Computed values

formula	space group	method	result
RaGaSiH	P3m1	r²SCAN	average volume per atom 22 Å3/atom
Cu1 O1 S1 Sb1	Pbcm, No. 57	r2SCAN shifted to the HSE06 gap	calculated excess of the optical onset over the energy gap 0.19 eV; photon energy at which the direct absorption coefficient reaches 10 μm⁻¹ 2.53 eV; direct contribution to the absorption coefficient at 589 nm 5.2 per μm; ideal solar cell efficiency η (thickness L = 0.5 μm, direct absorption) 25.3 %
ScZn4	I4/mmm	r²SCAN	electric field gradient Vzz at Sc 2.58 ×10²¹ V/m²; η of the EFG at Sc 0.00; magnitude of CQ(Sc) 13.7 MHz; highest ν_NQR(Sc) 2.94 MHz
SrLaPt2 intermetallic	Amm2, No. 38	r²SCAN	DOS(EF) (with SOC) 0.54 per eV per atom
TlSnBrF2	P21/m	r2SCAN+rVV10	electron effective mass m* 0.57 m₀
NaCe4N5 (sodium cerium nitride)	C2/m, No. 12	r²SCAN	magnetic polarization J 0.13 T; spin polarization at the Fermi level 91 %
BiHfS3	Pnma	r2SCAN+rVV10	average volume per atom 28 Å3/atom
SrGeIrO6	P-31c	r2SCAN shifted to the HSE06 gap	RI at 589 nm (polarization ⊥ c) 3.35; refractive index along the c axis at 589 nm 2.29